compound; case; method; remark; result
Mn diffusion along the Σ9 (221)[1-10] symmetric tilt grain boundary in fcc Cu; -; DFT (r2SCAN); this method missed its lab check; "migration barrier of the pair of substitutional Mn and a vacancy on Cu sites (along [1-10]) 0.67 eV; migration barrier of the pair of substitutional Mn and a vacancy on Cu sites (along [11-4]) 0.94 eV"
diffusive transport of manganese along the Cu(111)/TiN(111) coincidence interface (TiN terminated by Ti); matched at 4:3 surface cells, rotated by 30°, TiN strained by -2.4% and -2.4%; DFT (r2SCAN); "this method missed its lab check; an idealized interface"; "migration barrier of the pair of substitutional Mn and a vacancy on Cu sites (along [-101]) 0.57 eV; migration barrier of the pair of substitutional Mn and a vacancy on Cu sites (along [1-21]) 0.57 eV"